PBEsol gives a (11-20)-oriented surface of Ag-Al compound Ag2Al5 [R-3m] (film thickness 5.7 Å) (remark: doubtful: the cells may differ in a second way, such as a distortion that only some of them made, so their differences needn't come from the stated change) a mean nearest-neighbor separation of 2.640 Å, a z_max − z_min of the slab's atomic positions of 4.150 Å and a shortest interatomic distance of 2.615 Å. PBE+D3(BJ) predicts that a two-dimensional crystal of ordered GaSe0.5S0.5 [R3m] (number of layers: 3) has a mean nearest-neighbor separation of 2.419 Å, a height difference Δz between the highest and lowest atoms of 20.44 Å and an average interlayer spacing of 7.849 Å. PBE predicts that WGeSi (100) [I4mm] (film thickness 6.6 Å) has a mean nearest-neighbor separation of 2.593 Å, a z_max − z_min of the slab's atomic positions of 5.217 Å and a shortest interatomic distance of 2.539 Å. PBEsol gives a (11-20)-oriented surface of scandium thallium selenide (ScTlSe2) [R-3m] (film thickness 5.9 Å) a mean nearest-neighbor separation of 2.735 Å, a z_max − z_min of the slab's atomic positions of 4.324 Å and a shortest interatomic distance of 2.540 Å.